Formula  Case  Functional  Remark  Result
bare α-quartz SiO2(0001) with a siloxane-bridged termination  band of the antisymmetric Si-C stretch of CH3 bonded to Si (mixed with the rock of CH3 bonded to Si; one mode per cell) at the reacting site after the step SiMe3(NMe2) → SiMe3* + NMe2*, simulation cell of 1.4 nm²  r2SCAN+rVV10  such values missed their lab check in r2SCAN+rVV10; the product may have lower forms  harmonic wavenumber 681 cm-1; harmonic wavenumber with D in place of H 548 cm-1
initially bare monoclinic HfO2(-111), after adding 10.7 HF per nm²  one impact of a neutral 50 eV Ar atom, normally incident, aimed 1.26 Å from H at depth 0.3 Å and 1.79 Å from F at depth 0.2 Å, substrate temperature 0 K, depths relative to the highest substrate atom, negative above it  r2SCAN molecular dynamics  one trajectory, not a mean  depth of the projectile (at 26.6 fs) 1.20 Å; depth of the projectile (at 27.8 fs) 1.33 Å; depth of the projectile (at 47.2 fs) 2.44 Å; depth of the projectile (at 75 fs) 1.71 Å; depth of the projectile (at 107.6 fs) 0.12 Å; depth of the projectile (at 129.6 fs) -0.96 Å